[r2SCAN+U] FeScO3 in P6_3/mmc, (0001) surface (remark: may be polar): surface energy σ = 1.49 J/m2
[r²SCAN] B2S3 in Cm, (11-1) surface (remark: may be polar): surface energy σ = 0.30 J/m2
[r2SCAN+rVV10] CdZn2TeSe2 in Cmc2_1, (010) surface: surface energy σ = 0.43 J/m2
[r²SCAN] VO(AsO4) in Pnma, (100) surface: surface energy σ = 0.56 J/m2
[r²SCAN] Fe7Ta3O18 in P312, (0001) surface: surface energy σ = 1.76 J/m2
[r²SCAN] Ni3SnN in Pm-3m, (221) surface, no spin: surface energy σ = 0.87 J/m2
[r²SCAN] V5Rh3 in P-4m2, (102) surface: surface energy σ = 2.71 J/m2
[r²SCAN] Ni12Be5AlSi6 in P3, (01-11) surface, no spin: surface energy σ = 2.03 J/m2